DFT (r2SCAN) gives the (010) face of CrAs2 (space group Cmc2_1, No. 36) (5.7 Å film) a maximum site-projected spin moment of 3.205 μ_B.
HISS predicts that RuCoPbO6 (space group P312, No. 149) has a maximum site-projected spin moment of 1.814 μ_B.
vdW-DF2 gives InNiO3 (space group R3c, No. 161) a maximum site-projected spin moment of 0.819 μ_B.
DFT (r2SCAN) predicts that Sc2CrF8 (space group C2/m, No. 12) has a maximum site-projected spin moment of 3.270 μ_B.
r²SCAN+rVV10 gives MnCl2Br2 (space group P-1) a maximum site-projected spin moment of 3.036 μ_B.
HISS predicts that the (11-20) face of TlCrVI6 (space group P312, No. 149) (7.1 Å film) has a maximum site-projected spin moment of 3.735 μ_B.
DFT-PBEsol gives the (111) face of AuCu3-type UAl3 (4.9 Å film) (remark: not the ground state; doubtful: differences from other cells or methods may come from unequal k-meshes, smearings or other settings) a maximum site-projected spin moment of 1.965 μ_B.
sX-LDA predicts that rinneite K3NaFeCl6 has a maximum site-projected spin moment of 3.807 μ_B.